crystal & symmetry & case & method & remark & result \\
\hline
4Hc-TaSe$_2$ & - & - & rev-vdW-DF2 & - & density of states within about 0.4 eV of the Fermi level 0.676 states/eV per atom \\
C$_{22}$H$_{12}$N$_2$O$_2$S & P$\bar{1}$, triclinic & P = 3 GPa & HSE06+D3(BJ) & doubtful: the cell isn't fully relaxed & computed smallest direct gap 1.302 eV; hole mass (harmonic mean over directions) 4.843 m_e \\